At the DFT-PBEsol level, NbSiC2 (P63mc) shows a density of states within about 0.4 eV of the Fermi level of 0.400 states/eV per atom.

At the DFT (LDA) level, a neutral Ru vacancy in RuZnB4 (Pmm2) (24-atom cell) shows a density of states within about 0.4 eV of the Fermi level of 0.356 states/eV per atom.

At the DFT-PBE level, a neutral germanium interstitial ($\mathrm{Ge_{i}}$) in Si$_5$C$_3$Ge$_2$ (No. 8) (30-atom simulation cell) (remark: doubtful: the average over energy may be far from the value at the Fermi level itself, and can even change the other way) shows a density of states within about 0.4 eV of the Fermi level of 0.169 states/eV per atom.

At the DFT-PBEsol level, the ruthenium iridium oxide RuIrO$_4$ (No. 113) shows a density of states within about 0.4 eV of the Fermi level of 0.487 states/eV per atom.

At the DFT-PBEsol level, a boron dopant on a carbon site ($\mathrm{B_{C}}$) (site 2 of 3) in tantalum niobium carbide Ta$_4$NbC$_5$ (No. 166) (6.67% B substitution) shows a density of states within about 0.4 eV of the Fermi level of 0.332 states/eV per atom.

According to optB86b-vdW, cuprostibite (Cu$_2$Sb) has a density of states within about 0.4 eV of the Fermi level of 0.300 states/eV per atom.

According to DFT-r2SCAN, the tantalum niobium carbide TaNbC$_2$ (No. 166) has a density of states within about 0.4 eV of the Fermi level of 0.330 states/eV per atom.

At the DFT (LDA) level, a neutral zirconium interstitial ($\mathrm{Zr_{i}}$) in barium zirconium telluride BaZrTe$_6$ (No. 38) (32-atom simulation cell) shows a density of states within about 0.4 eV of the Fermi level of 0.383 states/eV per atom.

At the SCAN level, Heusler FeCo$_2$Ge (remark: doubtful) shows a density of states within about 0.4 eV of the Fermi level of 0.242 states/eV per atom and a spin polarisation near the Fermi level of 23.84 %.

At the rSCAN level, intermetallic AlIn (No. 166) (remark: doubtful: the k-mesh, or the interpolation on it, may be too coarse) shows a density of states within about 0.4 eV of the Fermi level of 0.305 states/eV per atom.

According to DFT (LDA), P substituting for S (5-fold site) in Co9S8 (I4/mmm) (1 in 16) has a density of states within about 0.4 eV of the Fermi level of 0.413 states/eV per atom.

At the DFT-PBEsol level, the iridium platinum nickel silicide IrPt$_2$Ni$_5$Si$_8$ (No. 6) shows a density of states within about 0.4 eV of the Fermi level of 0.262 states/eV per atom.

At the DFT (LDA) level, Sn3Ge4C (P-43m) shows a density of states within about 0.4 eV of the Fermi level of 0.305 states/eV per atom and an energy of mixing from Sn3C5 and Sn3Ge5 in the P-43m structure of 159.6 meV/atom.

According to DFT-PBE, 4H-Ag (No. 194) has a density of states within about 0.4 eV of the Fermi level of 0.262 states/eV per atom.

According to DFT-r2SCAN, a sulfur dopant on a selenium site ($\mathrm{S_{Se}}$) in PdTeSe (No. 156) (substituted fraction x = 1/9) has a density of states within about 0.4 eV of the Fermi level of 0.403 states/eV per atom.

At the DFT-r2SCAN level, Se substituting for S in NiSbS (P213) (1 in 8) shows a density of states within about 0.4 eV of the Fermi level of 0.410 states/eV per atom.